First-principles data

* a-InGaZnO4 at a low density of 5.53 g/cm³, In atom (bonded to 4 O at 2.03 to 2.08 Å), quenched sample no. 6, free of defects: r²SCAN (remark: such values missed their lab check, which had only other elements; a learned potential made the glass) ¹¹⁵In quadrupolar coupling constant C_Q -188 MHz, electric-field-gradient (EFG) asymmetry η 0.70